DFT results

MoV (Pm-3m, #221)
functional: RPA@r2SCAN
formation energy: -0.09 eV per atom

YScPt4Zn6 (Immm, #71)
functional: MACE-MPA-0 (machine-learned potential)
formation energy: -0.71 eV per atom

HfZrN2Se (C2/m, #12)
functional: DFT-r2SCAN
formation energy: -1.88 eV per atom

MoWAl (Cmcm, #63)
functional: DFT-HSE06
formation energy: -0.03 eV per atom

Al6P5As (P3m1, #156)
functional: DFT (LDA)
remark: doubtful: it includes the strain energy of another functional's geometry
formation energy: -0.57 eV per atom

Yb6LuScO2 (Fm-3m, #225)
functional: rMS-RPBEl
formation energy: -0.97 eV per atom

ZnTe (P6422, #181)
functional: DFT-HSE06
remark: doubtful: it includes the strain energy of another functional's geometry
formation energy: -0.45 eV per atom
measured: ZnTe (F-43m): formation enthalpy -28.1 kcal/mol (298 K)

Ba3RaPd2O6 (C2)
functional: r2SCAN+rVV10
formation energy: -2.22 eV per atom